Task: estimate the HSE06 ΔSCF on r2SCAN+rVV10 geometries result for a C atom (in a molecule with no bond to the surface; bonded to H and 2 C; one of 5 alike) of intact adsorbed SiPh(OMe)3 on amorphous SiO2 with 4.1 Si-CH3 groups/nm² (areal coverage of 0.69 per square nanometer) (remark: its lab check passed, but had no case like this; one small patch, and a learned potential made the glass).
Answer: C 1s binding energy (referenced to the vacuum level of the adsorbate-free surface, calibrated to one measured line) 289.16 eV

Task: estimate the PBEsol ΔSCF on r2SCAN+rVV10 geometries result for a C atom (in C4H10Al; bonded to 2 H, C and Al, and to Mo of the surface) of reacted AlEt3 (split into C4H10Al (on Mo) and C2H5 (on Mo)) on bare Mo(110) surface (areal coverage of 0.89 per square nanometer) (remark: its lab check passed, but had no case like this; other products may be lower).
Answer: C 1s core-electron binding energy (CEBE) from EF on a scale anchored to one measured line 283.74 eV

Task: estimate the PBEsol ΔSCF on r2SCAN+rVV10 geometries result for a C atom (in C3H9HfNO; bonded to 3 H and N) of the adsorbed product of the step (O)2Hf(NEtMe)2* + H2O → (O)2Hf(NEtMe)(OH)* + HNEtMe (earlier: Hf(NEtMe)4 binds at O-H and loses NEtMe as HNEtMe, then the grafted group loses NEtMe as HNEtMe to another O-H) on surface-hydroxylated m-HfO2(-111) (2.3 OH_t and 2.3 OH_br per nm²) (areal coverage of 0.76 per square nanometer) (remark: its lab check passed, but had no case like this; the product may have lower forms).
Answer: C 1s binding energy (referenced to the vacuum level of the adsorbate-free surface, calibrated to one measured line) 290.57 eV

Q: What does RPBE ΔSCF on r2SCAN+rVV10 geometries give for a C atom (bonded to 3 H and C) of intact adsorbed BuOH on Ru(0001)-(2×2) with 0.25 ML of O in hcp sites (areal coverage of 0.99 per square nanometer) (remark: its lab check passed, but had no case like this; the hole is probably overscreened in this small cell)?
A: The C 1s core-electron binding energy (CEBE) from EF on a scale anchored to one measured line is 284.56 eV.